DFT results

formula  space group  case  functional  result
KNaSn  P63/mmc  wavelength: 1064, thickness: 10  PBEsol  CIELAB chroma C*<sub>ab</sub> 10; solar absorptance of a flat surface 42 %; daylight transmittance at a film thickness of 10 nm 31 %; width of the photon-energy interval showing hyperbolic behaviour 0.83 eV; difference in %R between polarizations (λ = 1064 nm) 66 points
BeOsZr  Pnma, No. 62  wavelength: 450, thickness: 10  PBEsol  CIELAB chroma C*<sub>ab</sub> 2; solar absorptance of a flat surface 40 %; daylight transmittance at a film thickness of 10 nm 16 %; width of the photon-energy interval showing hyperbolic behaviour 0.00 eV; difference in %R between polarizations (λ = 450 nm) 10 points
ScY<sub>4</sub>Si<sub>3</sub>  P-31m, No. 162  wavelength: 633, thickness: 10  r2SCAN  CIELAB chroma C*<sub>ab</sub> 1; solar absorptance of a flat surface 52 %; daylight transmittance at a film thickness of 10 nm 27 %; width of the photon-energy interval showing hyperbolic behaviour 0.00 eV; difference in %R between polarizations (λ = 633 nm) 0 points
Al<sub>4</sub>YB  P6/mmm, No. 191  wavelength: 250, thickness: 10  PBE  CIELAB chroma C*<sub>ab</sub> 4; solar absorptance of a flat surface 32 %; daylight transmittance at a film thickness of 10 nm 17 %; width of the photon-energy interval showing hyperbolic behaviour 0.00 eV; difference in %R between polarizations (λ = 250 nm) 2 points
Pd<sub>2</sub>ScLu  Fm-3m, No. 225  wavelength: 633, thickness: 10  PBEsol  CIELAB chroma C*<sub>ab</sub> 21; solar absorptance of a flat surface 38 %; daylight transmittance at a film thickness of 10 nm 51 %; width of the photon-energy interval showing hyperbolic behaviour 0.00 eV; difference in %R between polarizations (λ = 633 nm) 0 points; mean absorption cross section per unit volume of a small sphere in water at wavelengths from 400 to 700 nm 32.2 μm² per μm³
BaCu  P63/mmc  -  r2SCAN+rVV10  CIELAB chroma C*<sub>ab</sub> 16; L* 80; colour coordinate a* 4; b* value 16; minimum plasma energy over polarizations 2.70 eV; solar absorptance of a flat surface 41 %
Heusler InPd<sub>2</sub>Lu  Fm-3m, No. 225  wavelength: 633, thickness: 10  PBEsol  CIELAB chroma C*<sub>ab</sub> 34; solar absorptance of a flat surface 34 %; visible light transmittance of a 10 nm thick film 57 %; width of the photon-energy interval showing hyperbolic behaviour 0.00 eV
Y2Pd6B  Fm-3m  wavelength: 633, thickness: 10  PBEsol  CIELAB chroma C*<sub>ab</sub> 8; solar absorptance of a flat surface 47 %; daylight transmittance at a film thickness of 10 nm 23 %; width of the photon-energy interval showing hyperbolic behaviour 0.00 eV; difference in %R between polarizations (λ = 633 nm) 0 points
PbAgSr  P6<sub>3</sub>/mmc, No. 194  wavelength: 633, thickness: 10  r2SCAN+rVV10  CIELAB chroma C*<sub>ab</sub> 7; solar absorptance of a flat surface 45 %; daylight transmittance at a film thickness of 10 nm 28 %; width of the photon-energy interval showing hyperbolic behaviour 0.29 eV; difference in %R between polarizations (λ = 633 nm) 13 points
Sn<sub>2</sub>MgCa  P4/mmm, No. 123  wavelength: 633, thickness: 10  PBEsol  CIELAB chroma C*<sub>ab</sub> 4; solar absorptance of a flat surface 26 %; daylight transmittance at a film thickness of 10 nm 31 %; width of the photon-energy interval showing hyperbolic behaviour 0.00 eV; difference in %R between polarizations (λ = 633 nm) 22 points
In<sub>2</sub>Cd<sub>2</sub>Sr  I4/mmm, No. 139  wavelength: 300, thickness: 10  PBEsol  CIELAB chroma C*<sub>ab</sub> 6; solar absorptance of a flat surface 33 %; daylight transmittance at a film thickness of 10 nm 22 %; width of the photon-energy interval showing hyperbolic behaviour 0.00 eV; difference in %R between polarizations (λ = 300 nm) 0 points
Nb<sub>3</sub>GeC  Cmcm, No. 63  wavelength: 633, thickness: 10  PBEsol  CIELAB chroma C*<sub>ab</sub> 4; solar absorptance of a flat surface 42 %; daylight transmittance at a film thickness of 10 nm 21 %; width of the photon-energy interval showing hyperbolic behaviour 0.00 eV; difference in %R between polarizations (λ = 633 nm) 3 points
LiNiGe  P4/nmm  wavelength: 633, thickness: 10  r2SCAN  CIELAB chroma C*<sub>ab</sub> 18; solar absorptance of a flat surface 42 %; visible light transmittance of a 10 nm thick film 38 %; width of the photon-energy interval showing hyperbolic behaviour 0.31 eV
Li5Hg2Bi5  P4mm  wavelength: 633, thickness: 10  PBE  CIELAB chroma C*<sub>ab</sub> 4; solar absorptance of a flat surface 24 %; daylight transmittance at a film thickness of 10 nm 38 %; width of the photon-energy interval showing hyperbolic behaviour 0.00 eV; difference in %R between polarizations (λ = 633 nm) 48 points
ThInSe  P4/nmm, No. 129  wavelength: 633, thickness: 10  r2SCAN  CIELAB chroma C*<sub>ab</sub> 11; solar absorptance of a flat surface 49 %; daylight transmittance at a film thickness of 10 nm 39 %; width of the photon-energy interval showing hyperbolic behaviour 0.21 eV; difference in %R between polarizations (λ = 633 nm) 8 points
SrSb<sub>3</sub>  Fm-3m, No. 225  wavelength: 532, thickness: 10  PBEsol  CIELAB chroma C*<sub>ab</sub> 7; solar absorptance of a flat surface 28 %; daylight transmittance at a film thickness of 10 nm 10 %; width of the photon-energy interval showing hyperbolic behaviour 0.00 eV; difference in %R between polarizations (λ = 532 nm) 0 points
TiNb2C  I4/mmm  wavelength: 450, thickness: 10  PBE  CIELAB chroma C*<sub>ab</sub> 3; solar absorptance of a flat surface 41 %; daylight transmittance at a film thickness of 10 nm 21 %; width of the photon-energy interval showing hyperbolic behaviour 0.00 eV; difference in %R between polarizations (λ = 450 nm) 1 points
Cr<sub>2</sub>CaB<sub>6</sub>  Immm, No. 71  -  r2SCAN  CIELAB chroma C*<sub>ab</sub> 4; L* 73; colour coordinate a* 3; b* value 2; minimum plasma energy over polarizations 2.52 eV; solar absorptance of a flat surface 46 %
Pd<sub>3</sub>Si  R-3c, No. 167  wavelength: 633, thickness: 10  PBEsol  CIELAB chroma C*<sub>ab</sub> 3; solar absorptance of a flat surface 39 %; daylight transmittance at a film thickness of 10 nm 21 %; width of the photon-energy interval showing hyperbolic behaviour 0.00 eV; difference in %R between polarizations (λ = 633 nm) 1 points; mean absorption cross section per unit volume of a small sphere in water at wavelengths from 400 to 700 nm 16.1 μm² per μm³
BaGe<sub>3</sub>  P6<sub>3</sub>/mmc, No. 194  wavelength: 633, thickness: 10  PBEsol  CIELAB chroma C*<sub>ab</sub> 2; solar absorptance of a flat surface 42 %; daylight transmittance at a film thickness of 10 nm 26 %; width of the photon-energy interval showing hyperbolic behaviour 1.00 eV; difference in %R between polarizations (λ = 633 nm) 34 points; mean absorption cross section per unit volume of a small sphere in water at wavelengths from 400 to 700 nm 10.0 μm² per μm³
ScTl<sub>2</sub>Se<sub>2</sub>  R-3m, No. 166  wavelength: 633, thickness: 10  PBE  CIELAB chroma C*<sub>ab</sub> 2; solar absorptance of a flat surface 58 %; visible light transmittance of a 10 nm thick film 30 %; width of the photon-energy interval showing hyperbolic behaviour 0.21 eV
Ta<sub>7</sub>Ti  I4/mmm, No. 139  wavelength: 633, thickness: 10  r2SCAN  CIELAB chroma C*<sub>ab</sub> 13; solar absorptance of a flat surface 32 %; visible light transmittance of a 10 nm thick film 46 %; width of the photon-energy interval showing hyperbolic behaviour 0.00 eV
PdV<sub>2</sub>  P4/nmm, No. 129  wavelength: 633, thickness: 10  PBEsol  CIELAB chroma C*<sub>ab</sub> 3; solar absorptance of a flat surface 34 %; daylight transmittance at a film thickness of 10 nm 15 %; width of the photon-energy interval showing hyperbolic behaviour 0.00 eV; difference in %R between polarizations (λ = 633 nm) 5 points; mean absorption cross section per unit volume of a small sphere in water at wavelengths from 400 to 700 nm 9.6 μm² per μm³
Sn<sub>3</sub>Sb<sub>2</sub>Te<sub>3</sub>  P4/mmm, No. 123  wavelength: 633, thickness: 10  PBE  CIELAB chroma C*<sub>ab</sub> 2; solar absorptance of a flat surface 22 %; daylight transmittance at a film thickness of 10 nm 14 %; width of the photon-energy interval showing hyperbolic behaviour 0.00 eV; difference in %R between polarizations (λ = 633 nm) 7 points; mean absorption cross section per unit volume of a small sphere in water at wavelengths from 400 to 700 nm 7.8 μm² per μm³
BiSn<sub>2</sub>Sr  P4/mmm, No. 123  wavelength: 633, thickness: 10  PBE  CIELAB chroma C*<sub>ab</sub> 5; solar absorptance of a flat surface 21 %; visible light transmittance of a 10 nm thick film 26 %; width of the photon-energy interval showing hyperbolic behaviour 0.00 eV
Al<sub>5</sub>Li<sub>6</sub>H<sub>5</sub>  R-3m, No. 166  wavelength: 633, thickness: 10  r2SCAN+rVV10  CIELAB chroma C*<sub>ab</sub> 4; solar absorptance of a flat surface 19 %; daylight transmittance at a film thickness of 10 nm 16 %; width of the photon-energy interval showing hyperbolic behaviour 0.66 eV; difference in %R between polarizations (λ = 633 nm) 33 points
Ga<sub>7</sub>Ca  Fm-3m, No. 225  wavelength: 633, thickness: 10  PBEsol  CIELAB chroma C*<sub>ab</sub> 1; solar absorptance of a flat surface 12 %; visible light transmittance of a 10 nm thick film 12 %; width of the photon-energy interval showing hyperbolic behaviour 0.00 eV
In<sub>4</sub>Sr  I4/mmm, No. 139  wavelength: 633, thickness: 10  PBEsol  CIELAB chroma C*<sub>ab</sub> 5; solar absorptance of a flat surface 33 %; visible light transmittance of a 10 nm thick film 12 %; width of the photon-energy interval showing hyperbolic behaviour 0.20 eV
CaMgCd  Imma  wavelength: 300, thickness: 10  PBEsol  CIELAB chroma C*<sub>ab</sub> 20; solar absorptance of a flat surface 23 %; visible light transmittance of a 10 nm thick film 50 %; width of the photon-energy interval showing hyperbolic behaviour 0.00 eV
Tl<sub>5</sub>Ca<sub>2</sub>N  P-3m1, No. 164  wavelength: 633, thickness: 10  r2SCAN+rVV10  CIELAB chroma C*<sub>ab</sub> 1; solar absorptance of a flat surface 30 %; daylight transmittance at a film thickness of 10 nm 24 %; width of the photon-energy interval showing hyperbolic behaviour 0.04 eV; difference in %R between polarizations (λ = 633 nm) 10 points
Zn<sub>3</sub>Ni<sub>2</sub>Y  P6/mmm, No. 191  wavelength: 633, thickness: 10  PBEsol  CIELAB chroma C*<sub>ab</sub> 2; solar absorptance of a flat surface 35 %; daylight transmittance at a film thickness of 10 nm 32 %; width of the photon-energy interval showing hyperbolic behaviour 0.00 eV; difference in %R between polarizations (λ = 633 nm) 22 points; mean absorption cross section per unit volume of a small sphere in water at wavelengths from 400 to 700 nm 21.0 μm² per μm³
AlReNb<sub>2</sub>  Fm-3m, No. 225  wavelength: 633, thickness: 10  PBEsol  CIELAB chroma C*<sub>ab</sub> 8; solar absorptance of a flat surface 41 %; daylight transmittance at a film thickness of 10 nm 20 %; width of the photon-energy interval showing hyperbolic behaviour 0.00 eV; difference in %R between polarizations (λ = 633 nm) 0 points; mean absorption cross section per unit volume of a small sphere in water at wavelengths from 400 to 700 nm 8.5 μm² per μm³